Computed values

Q: What does PBEsol give for the Ir₃Pt(112̄0) surface (space group R3̄m) (4.1-Å-thick slab)?
A: The density of states within about 0.2 eV of the Fermi energy is 2.086 states/eV per atom.

Q: What does r2SCAN+SOC give for the Sc₃RuPt₂(110) surface (space group P4/mmm) (9.3-Å-thick slab) (remark: doubtful)?
A: The density of states within about 0.2 eV of the Fermi energy is 0.478 states/eV per atom.

Task: estimate the r²SCAN result for the CaCu₄P₂(001) surface (space group P4₂/mnm) (9.4-Å-thick slab).
Answer: density of states within about 0.2 eV of the Fermi energy 0.160 states/eV per atom

Task: estimate the HSE06 result for a (100) surface slab of Mg₂LaZn₂ (approximately 9 Å thick, indexed in the ordered unit cell, with Ce on the outermost La sites).
Answer: density of states within about 0.2 eV of the Fermi energy 0.585 states/eV per atom, spin polarization near the Fermi level 5.84 % and largest atomic spin magnetic moment 1.077 Bohr magnetons

Q: What does PBEsol give for the (0001) surface of MnNi3 (space group R-3m) (4.0 Å film)?
A: The density of states within about 0.2 eV of the Fermi energy is 1.256 states/eV per atom, the spin polarization near the Fermi level is -39.41 % and the largest atomic spin magnetic moment is 3.551 Bohr magnetons.

Q: What does HSE06 give for the TaIrAl(101̄0) surface (space group P6̄2m) (19.3-Å-thick slab)?
A: The density of states within about 0.2 eV of the Fermi energy is 0.401 states/eV per atom.

Task: estimate the HSE06 result for Sc₂Pd₂Ge (space group C2/c).
Answer: density of states within about 0.2 eV of the Fermi energy 0.328 states/eV per atom

Q: What does LDA give for a (010) film of Nb3Ru (about 9 Å thick ({110} on the underlying cubic axes))?
A: The density of states within about 0.2 eV of the Fermi energy is 0.860 states/eV per atom.